Calculated properties

oxygen vacancy in amorphous InGaZnO₄ (cooling rate 3 K/ps), mean over 6 sites with 1 In + 1 Ga + 2 Zn around the O site by HSE06 (remark: a learned potential made the glass; probably too shallow; leaves out levels buried in the valence band; some of its traps are shallow in r2SCAN, and may ionise in a larger cell) -> Ed − EC (filled KS defect level), q = 0 -1.43 eV
V_O in a-In-Ga-Zn-O (In:Ga:Zn = 4:1:1), mean over sites by HSE06 (remark: a learned potential made the glass; probably too shallow; leaves out levels buried in the valence band, so may be too shallow; some of its traps are shallow in r2SCAN, and may ionise in a larger cell) -> Ed − EC (filled KS defect level), q = 0 -0.99 eV
H-occupied O vacancy in amorphous In-Ga oxide with In:Ga = 1:1, mean over sites by DD-PBE0 (remark: a learned potential made the glass; not checked against measurements; leaves out levels buried in the valence band, so may be too shallow; some of its traps are shallow in r2SCAN, and may ionise in a larger cell) -> Ed − EC (filled KS defect level), q = -1 -1.87 eV
V_O in a-In-Zn-O (In:Zn = 2:1), mean over sites by HSE06 (relaxed in HSE06) (remark: a learned potential made the glass; probably too shallow; leaves out levels buried in the valence band, so may be too shallow; some of its traps are shallow in r2SCAN, and may ionise in a larger cell) -> Ed − EC (filled KS defect level), q = 0 -0.93 eV
interstitial hydrogen in amorphous indium gallium zinc oxide (In:Ga:Zn = 1:4:1), mean over sites by HSE06 (remark: a learned potential made the glass; not checked against measurements; leaves out levels buried in the valence band, so may be too shallow; some of its traps are shallow in r2SCAN, and may ionise in a larger cell) -> filled Kohn-Sham defect level relative to the conduction band minimum (charge -1, as a hydroxyl beside two trapped electrons) -1.34 eV